Computed values

Calculations on LiVNO (Pmmn) with GGA-PBEsol yield a B0 of 175 GPa. With HSE06+D3(BJ), we obtain for C6H5FN2 (P-1, No. 2) (under an applied pressure of 1.5 GPa) a calculated band gap of 4.4 eV. With PBEsol+DMFT, we obtain for Pt4Ni5 (I4/mmm, No. 139) (ε_biax = +0.8% in the (001) plane) a maximum long-time d-shell magnetic moment in the paramagnetic phase of 0.366 μ_B, a largest equal-time local magnetic moment of any d shell of 1.062 μ_B and a mass enhancement factor of 1.768. With GGA-PBEsol, we obtain for MnFe2SiGe (Pm, No. 6) a net spin moment of 0.9 μ_B/atom.